Calculated properties

According to PBEsol, AlIn3As2Sb2 (space group Cm, #8) has a calculated HOMO-LUMO energy gap ΔEHL of 0.000 eV. According to PBEsol, Si at the P position (SiP) (next to 3 B) in Al2B3P4As (space group R3m, #160) (1 in 16) has a calculated HOMO-LUMO energy gap ΔEHL of 0.000 eV. At the optB86b-vdW level, Ga5PAs2Sb2 (space group I-4m2, #119) shows a calculated HOMO-LUMO energy gap ΔEHL of 0.023 eV. According to SOGGA11, Si at the Mg position (SiMg) in rocksaline MoMgN2 (1 in 8) has a calculated HOMO-LUMO energy gap ΔEHL of 0.000 eV. At the PBEsol level, Bi at the Se position (BiSe) (next to 3 Zr) in ZrHfS2Se2 (space group P2/m, #10) (1 in 8) shows a calculated HOMO-LUMO energy gap ΔEHL of 0.000 eV. At the LDA level, Re at the Si position (ReSi) in InSiTe3 (space group P-31m, #162) (16.7% Re) shows a calculated HOMO-LUMO energy gap ΔEHL of 0.000 eV. At the HSE06 level, Mn at the Si position (MnSi) (site 1 of 7) in 21R-SiC (3.57% Mn) (remark: doubtful: the k-mesh, or the interpolation on it, may be too coarse) shows a calculated HOMO-LUMO energy gap ΔEHL of 0.000 eV. According to HSE06, Pb at the In position (PbIn) (site 2 of 2) in GaIn3As2Sb2 (space group C2, #5) (1 in 12) has a calculated HOMO-LUMO energy gap ΔEHL of 0.000 eV. According to BEEF-vdW, Ge at the P position (GeP) (site 1 of 2) in Ga4P3Sb (space group Amm2, #38) (16.7% Ge) has a calculated HOMO-LUMO energy gap ΔEHL of 0.000 eV. According to HSE06, Bi at the As position (BiAs) in Ag3AsS4 (space group Pmn21, #31) (1 in 4) has a calculated HOMO-LUMO energy gap ΔEHL of 1.024 eV. According to HSE06, a neutral P vacancy (VP) (site 1 of 5) in Al6Ga4P5Sb5 (space group P1, #1) (40-atom cell) has a calculated HOMO-LUMO energy gap ΔEHL of 0.000 eV. At the optB88-vdW level, Zn substituting for Ti in cubic TiS2 (space group Fd-3m) (1 in 16) shows a calculated HOMO-LUMO energy gap ΔEHL of 0.000 eV. According to HSE06, a neutral Ge vacancy (VGe) (site 4 of 4) in Ge3Si4 (space group I-4m2, #119) (28-atom cell) has a calculated HOMO-LUMO energy gap ΔEHL of 0.000 eV. According to r²SCAN+rVV10, Ge at the Ga position (GeGa) (site 2 of 7) in Ga7InAs8 (space group Pm, #6) (1 in 14) has a calculated HOMO-LUMO energy gap ΔEHL of 0.000 eV. According to HSE06, Br at the S position (BrS) (site 1 of 3) in Ge2Sb4S3Te5 (space group Cm, #8) (1 in 9) has a calculated HOMO-LUMO energy gap ΔEHL of 0.000 eV. According to r²SCAN+D4, a neutral In vacancy (site 2 of 3) in In6NPAs4 (space group C2) (36-atom cell) has a calculated HOMO-LUMO energy gap ΔEHL of 0.000 eV. According to r²SCAN+SOC, Bi at the Te position (BiTe) (next to 2 Cd and 2 Hg) in ZnHgCd2Te4 (space group Amm2, #38) (1 in 16) has a calculated HOMO-LUMO energy gap ΔEHL of 0.000 eV. At the HSE06 level, a neutral H interstitial in In6NAs5 (space group Cm) (36-atom cell) shows a calculated HOMO-LUMO energy gap ΔEHL of 0.000 eV. At the DD-PBE0 level, neutral antisite Na on the Ag sublattice (NaAg) in AgNaF4 (space group I4/mcm, #140) (24-atom cell) (remark: doubtful: the cell, or its vacuum, may be too small for this result) shows a calculated HOMO-LUMO energy gap ΔEHL of 1.421 eV. At the LDA level, Hf at the In position (HfIn) in InCuMg2Se4 (space group Cm, #8) (1 in 6) shows a calculated HOMO-LUMO energy gap ΔEHL of 0.000 eV. According to LDA, vanadium at the Bi position (3-fold site) in laitakarite (Bi4Se3) (1 in 16) (remark: doubtful: the moment doesn't fit the electron count, so bands are partly filled on this k-mesh) has a calculated HOMO-LUMO energy gap ΔEHL of 0.000 eV. At the rVV10 level, I at the Te position (ITe) (site 3 of 5) in Sb4SeTe5 (space group Cm, #8) (1 in 15) shows a calculated HOMO-LUMO energy gap ΔEHL of 0.000 eV. According to HSE06, Ge at the Ga position (GeGa) (site 1 of 2) in Ga2In5As7 (space group R3m, #160) (16.7% Ge) has a calculated HOMO-LUMO energy gap ΔEHL of 0.000 eV. At the r²SCAN level, Sb at the Te position (SbTe) in TlScTe2 (space group R-3m, #166) (1 in 14) shows a calculated HOMO-LUMO energy gap ΔEHL of 0.000 eV. At the optB88-vdW level, In7N2PAs4 (space group Imm2) shows a calculated HOMO-LUMO energy gap ΔEHL of 0.000 eV. At the PBEsol level, a neutral Sb vacancy (next to 4 In) in In5Al2P4Sb3 (space group Cm) (42-atom cell) shows a calculated HOMO-LUMO energy gap ΔEHL of 0.000 eV. According to HSE06, Zr at the Hf position (ZrHf) in Bi2Pt2HfMg (space group Fdd2, #43) (1 in 4) has a calculated HOMO-LUMO energy gap ΔEHL of 0.000 eV. According to r²SCANh, Br at the O position (BrO) in NiO (space group Fm-3m, #225) (1 in 16) (remark: not the ground state; doubtful: the cell's symmetry or starting geometry may have kept it from a lower structure) has a calculated HOMO-LUMO energy gap ΔEHL of 0.000 eV. At the HSE06 level, a neutral P vacancy (VP) (site 3 of 3) in Ga6P3As2Sb (space group Pmm2, #25) (24-atom cell) shows a calculated HOMO-LUMO energy gap ΔEHL of 0.000 eV. At the HSE06 level, F substituting for O (site 5 of 5) in H2CuSeO5 (space group P-1) (1 in 20) shows a calculated HOMO-LUMO energy gap ΔEHL of 2.202 eV, a total spin magnetic moment of the cell of 3 μB and a maximum site-projected spin moment of 0.802 μB. According to WC, neutral antisite Mg on the Ba sublattice (MgBa) in MgBaSi (space group Pnma, #62) (24-atom cell) has a calculated HOMO-LUMO energy gap ΔEHL of 0.000 eV. At the HSE06 level, Na4H12N8C8O11F (space group Cm, #8) shows a calculated HOMO-LUMO energy gap ΔEHL of 2.173 eV and a maximum site-projected spin moment of 0.358 μB.